Computed values

| compound | case | theory | remark | gain of s electrons in the atom's sphere (relative to the same atom without the defect) |
|---|---|---|---|---|
| amorphous oxide with a metal composition of In:Ga:Zn = 2:1:3 | In atom (with a share of the trapped electrons; neighbours O at 2.16, 2.19, 2.25 and 2.35 Å; nearest metal Zn at 2.81 Å; 1.76 Å from the defect) at an O vacancy (charge 0; the missing O was bonded to 2 In and 2 Zn; nearest metals Zn at 1.4 Å, In at 1.8 Å, Zn at 1.9 Å, In at 2.5 Å and In at 3.5 Å) | DFT (r2SCAN) | a learned potential made the glass | 0.11 |
| a-GaZnO (Ga:Zn = 5:1) | Ga atom (with a share of the trapped electrons; neighbours O at 1.87, 1.87 and 1.94 Å; nearest metal Ga at 2.39 Å; 1.63 Å from the defect) at an O vacancy with one H 2.2 Å away (charge -1; as H on metal; the missing O was bonded to 2 Ga and 1 Zn; the metals nearest to the vacant site are Ga at 1.6 Å, Ga at 1.7 Å, Zn at 2.4 Å, Ga at 3.0 Å and Ga at 3.1 Å) | DFT (r2SCAN) | a learned potential made the glass; metals trap two of the electrons | 0.11 |
| amorphous oxide with a metal composition of In:Ga:Zn = 1:4:1 | In atom (with a share of the trapped electrons; neighbours O at 2.25, 2.30, 2.35 and 2.44 Å; nearest metal Zn at 3.21 Å; 2.29 Å from the defect) at an O vacancy (charge 0; the missing O was bonded to 1 In, 1 Ga and 1 Zn; nearest metals In at 2.3 Å, Zn at 2.3 Å, Ga at 2.6 Å, Ga at 2.6 Å and Zn at 3.2 Å) | DFT (r2SCAN) | a learned potential made the glass; it may ionize in a larger cell; includes a lasting rearrangement of the glass | 0.32 |